First-principles data

r²SCAN run on Li₅NbSi₂O₉ in P1 finished: volumetric mass density = 2.88 g cm⁻³, ΔE vs. competing phases = 111 meV per atom, cohesive energy = 5.54 eV atom⁻¹
r²SCAN run on Sr2MgMoO6 in Fm-3m finished: volumetric mass density = 5.28 g cm⁻³, ΔE vs. competing phases = 5 meV per atom, cohesive energy = 5.69 eV atom⁻¹